We ran DFT (r2SCAN) on Ca2MgIn5 [I4/mmm] and found that its plasma frequency is 6.09 eV, its rms Fermi velocity is 9.48 ×10⁵ m/s, its resistivity times mean free path is 13.5 ×10⁻¹⁶ Ω m², its lowest plasma frequency is 5.70 eV, its highest plasma frequency is 6.28 eV and its resistivity times mean free path along best axis is 13.0 ×10⁻¹⁶ Ω m².
We ran DFT (r2SCAN) on CaRh$_2$Si$_2$Sr [P4mm, No. 99] and found that its plasma frequency is 3.70 eV, its rms Fermi velocity is 5.16 ×10⁵ m/s, its resistivity times mean free path is 19.0 ×10⁻¹⁶ Ω m², its lowest plasma frequency is 3.40 eV, its highest plasma frequency is 4.24 eV and its resistivity times mean free path along best axis is 15.3 ×10⁻¹⁶ Ω m².
When MgScSn [P6$_3$/mmc, No. 194] is calculated with DFT (r2SCAN), the plasma frequency is 3.42 eV, the rms Fermi velocity is 4.78 ×10⁵ m/s, the resistivity times mean free path is 22.0 ×10⁻¹⁶ Ω m², the lowest plasma frequency is 2.84 eV, the highest plasma frequency is 4.36 eV and the resistivity times mean free path along best axis is 15.6 ×10⁻¹⁶ Ω m².
We ran DFT (r2SCAN) on Ga$_8$InMg$_2$ [P4/mmm, No. 123] and found that its plasma frequency is 7.73 eV, its rms Fermi velocity is 11.6 ×10⁵ m/s, its resistivity times mean free path is 10.0 ×10⁻¹⁶ Ω m², its lowest plasma frequency is 6.85 eV, its highest plasma frequency is 8.13 eV and its resistivity times mean free path along best axis is 9.27 ×10⁻¹⁶ Ω m².
When B$_{12}$LaSr [Fm$\bar{3}$m, No. 225] is calculated with DFT (r2SCAN), the plasma frequency is 4.00 eV, the rms Fermi velocity is 9.03 ×10⁵ m/s and the resistivity times mean free path is 28.1 ×10⁻¹⁶ Ω m².
When Ca2Pd4InSn3 [P-4m2] is calculated with DFT (r2SCAN), the plasma frequency is 5.09 eV, the rms Fermi velocity is 6.67 ×10⁵ m/s, the resistivity times mean free path is 13.1 ×10⁻¹⁶ Ω m², the lowest plasma frequency is 4.08 eV, the highest plasma frequency is 5.53 eV and the resistivity times mean free path along best axis is 10.9 ×10⁻¹⁶ Ω m².
When Rh$_5$SnZn$_2$ [I4/mmm, No. 139] is calculated with DFT (r2SCAN), the plasma frequency is 3.65 eV, the rms Fermi velocity is 3.83 ×10⁵ m/s, the resistivity times mean free path is 15.2 ×10⁻¹⁶ Ω m², the lowest plasma frequency is 3.30 eV, the highest plasma frequency is 3.81 eV and the resistivity times mean free path along best axis is 14.8 ×10⁻¹⁶ Ω m².
We ran DFT (r2SCAN) on B$_6$Sc$_2$Ta [P6/mmm, No. 191] and found that its plasma frequency is 5.08 eV, its rms Fermi velocity is 7.51 ×10⁵ m/s, its resistivity times mean free path is 14.5 ×10⁻¹⁶ Ω m², its lowest plasma frequency is 5.04 eV, its highest plasma frequency is 5.10 eV and its resistivity times mean free path along best axis is 14.2 ×10⁻¹⁶ Ω m².
When CaMg$_{14}$Y [P4/mmm, No. 123] is calculated with DFT (r2SCAN), the plasma frequency is 4.36 eV, the rms Fermi velocity is 6.79 ×10⁵ m/s, the resistivity times mean free path is 18.9 ×10⁻¹⁶ Ω m², the lowest plasma frequency is 3.70 eV, the highest plasma frequency is 4.66 eV and the resistivity times mean free path along best axis is 17.0 ×10⁻¹⁶ Ω m².
When Ir3Ge4 [C2/m] is calculated with DFT (r2SCAN), the plasma frequency is 4.28 eV, the rms Fermi velocity is 5.28 ×10⁵ m/s, the resistivity times mean free path is 15.5 ×10⁻¹⁶ Ω m², the lowest plasma frequency is 2.88 eV, the highest plasma frequency is 5.85 eV and the resistivity times mean free path along best axis is 9.35 ×10⁻¹⁶ Ω m².
When AlSb$_2$Sc$_6$ [P$\bar{6}$2m, No. 189] is calculated with DFT (r2SCAN), the plasma frequency is 1.70 eV, the rms Fermi velocity is 1.99 ×10⁵ m/s, the resistivity times mean free path is 38.3 ×10⁻¹⁶ Ω m², the lowest plasma frequency is 1.45 eV, the highest plasma frequency is 2.11 eV and the resistivity times mean free path along best axis is 25.8 ×10⁻¹⁶ Ω m².
We ran DFT (r2SCAN) on Ga$_3$Mg$_3$Rh$_2$Ru [P$\bar{6}$2m, No. 189] and found that its plasma frequency is 4.53 eV, its rms Fermi velocity is 5.74 ×10⁵ m/s, its resistivity times mean free path is 14.1 ×10⁻¹⁶ Ω m², its lowest plasma frequency is 3.83 eV, its highest plasma frequency is 4.84 eV and its resistivity times mean free path along best axis is 12.5 ×10⁻¹⁶ Ω m².